TiIr1.5Zn1.5 [No. 221], random solid solution by r2SCAN => mean first-shell distance R for Ti–Ir pairs 2.69 Å, mean first-shell distance R for Ti–Zn pairs 2.78 Å, ⟨dNN(Ir–Ir)⟩ 2.77 Å, mean first-shell distance R for Ir–Zn pairs 2.70 Å, ⟨dNN(Zn–Zn)⟩ 2.73 Å
Ir0.254Ag0.746 [Fm-3m], random alloy by r2SCAN => ⟨dNN(Ir–Ir)⟩ 2.68 Å, mean first-shell distance R for Ir–Ag pairs 2.89 Å, ⟨dNN(Ag–Ag)⟩ 2.86 Å
Ta2V0.667Mg0.333O6 [No. 136], random solid solution by r2SCAN+U => mean first-shell distance R for V–O pairs 2.12 Å, mean first-shell distance R for Mg–O pairs 2.10 Å
AgAlxGa1−xSe2 (x = 0.375) [No. 122], random solid solution by r2SCAN => mean first-shell distance R for Al–Se pairs 2.40 Å, mean first-shell distance R for Ga–Se pairs 2.42 Å
CdxZn1−xS (x = 0.25) [No. 186], random solid solution by r2SCAN+rVV10 => mean first-shell distance R for Cd–S pairs 2.51 Å, mean first-shell distance R for Zn–S pairs 2.34 Å
ZnSn0.375Ge0.625As2 [I-42d], random alloy by r2SCAN+rVV10 => mean first-shell distance R for Sn–As pairs 2.60 Å, mean first-shell distance R for Ge–As pairs 2.45 Å
Ge1−xSnx (x = 0.889) [No. 227], random solid solution by r2SCAN => ⟨dNN(Ge–Ge)⟩ 2.55 Å, mean first-shell distance R for Ge–Sn pairs 2.69 Å, ⟨dNN(Sn–Sn)⟩ 2.83 Å
ZnSnxSi1−xAs2 (x = 0.375) [No. 122], random solid solution by r2SCAN+rVV10 => mean first-shell distance R for Sn–As pairs 2.59 Å, mean first-shell distance R for Si–As pairs 2.37 Å
Pd1−xAgx (x = 0.746) [No. 225], random solid solution by r2SCAN => ⟨dNN(Pd–Pd)⟩ 2.85 Å, mean first-shell distance R for Pd–Ag pairs 2.85 Å, ⟨dNN(Ag–Ag)⟩ 2.87 Å
HfxSi1−xO2 (x = 0.975) [No. 14], random solid solution by r2SCAN => mean first-shell distance R for Hf–O pairs 2.15 Å, mean first-shell distance R for Si–O pairs 2.04 Å
YMg1−xAux (x = 0.767) [No. 221], random solid solution by r2SCAN => mean first-shell distance R for Y–Mg pairs 3.22 Å, mean first-shell distance R for Y–Au pairs 3.13 Å
HfxTi1−xO2 (x = 0.75) [No. 14], random solid solution by r2SCAN => mean first-shell distance R for Hf–O pairs 2.14 Å, mean first-shell distance R for Ti–O pairs 2.08 Å